{"compound": "substrate-free HfO₂ film with a thickness of 8 cation layers, cut parallel to the (111) plane of the polar Pca21 crystal", "system": "polar axis: c, surface substitution: one O by 2 F, substitutions per face: 4, cell area: 45 Å²", "method": "PBEsol on r2SCAN+rVV10 geometries", "remark": "not checked against measurements; includes the effect of the field from its faces' net charge", "slab excess energy over the bulk crystal and isolated HF and H₂O at 0 K, divided by the combined area of both faces [J/m²]": -0.660, "formation energy relative to bulk monoclinic P21/c and gas-phase HF and H₂O at 0 K [meV per cation]": -55.7, "reaction energy relative to the bare film per O replaced by 2 F, consuming HF and releasing H₂O (negative if favorable) [eV]": -1.537}
{"compound": "substrate-free ZrO₂ film with a thickness of 8 cation layers, cut parallel to the (111) plane of the polar Pca21 crystal", "system": "polar axis along c, 4 H₂O adsorbed on each surface per 46 Å² cell", "method": "r2SCAN on r2SCAN+rVV10 geometries", "remark": "not checked against measurements; includes the effect of the field from its faces' net charge", "surface excess energy per unit area relative to the parent crystal and gaseous H₂O at 0 K, averaged over both sides [J/m²]": -0.136, "relative energy (references: bulk monoclinic P21/c and free H₂O, 0 K) [meV per cation]": 25.8}
{"compound": "slab model of the tetragonal Hf₀.₅Zr₀.₅O₂ (101) surface (P42/nmc, free-standing, 2 cation layers)", "system": "indexing cell 3.6 × 3.6 × 5.2 Å, alternate-plane Hf/Zr order, substitution per face: 4 × (2 F for one O) per 45 Å²", "method": "r2SCAN+rVV10", "remark": "not checked against measurements; the film left that phase as it relaxed, and what it became depends on the search; the phase may yet survive in DFT", "slab excess energy over the bulk crystal and isolated HF and H₂O at 0 K, divided by the combined area of both faces [J/m²]": -1.244, "formation energy relative to bulk monoclinic P21/c and gas-phase HF and H₂O at 0 K [meV per cation]": -780.5, "reaction energy relative to the bare film per O replaced by 2 F, consuming HF and releasing H₂O (negative if favorable) [eV]": -1.884, "magnitude of the vacuum-level step across the film [eV]": 0.00}